Computed values

Compound  Space group  System  Theory  Remark  Substitution energy [eV]
S4SnZr  P2/m, monoclinic  P_S center (next to 1 Sn and 2 Zr), site fraction 1/16  SevenNet-0+D3(BJ) (machine-learned potential)  -  1.7
CoKO2  Cmme, orthorhombic  Pb_Co center, site fraction 1/8  BLYP  doubtful: it includes the strain energy of another functional's geometry  1.2